Calculated properties

Q: What does r2SCAN+rVV10 give for a surface N atom (bonded to 2 H and Al, and to W of the adsorbate; donating an H bond to N; 0.2 Å above the adsorbate-free surface's top heavy atom) beside reacted WF6 (split into F5H2NW (with NH2 from the slab, on N) and F (on Al)) on AlN(10-10) fully covered with Al-NH2 and N-H groups (one NH2 per top Al, one H per top N) (surface coverage 1.08 nm⁻²) (remark: other products may be lower)?
A: The minimum N–H bond length is 1.02 Å, the N-H bond length (max) is 1.04 Å, the r(N-Al) is 1.92 Å, the r(N_surf–W_ads) is 2.26 Å and the H···acceptor distance of the hydrogen bond donated to N is 2.04 Å.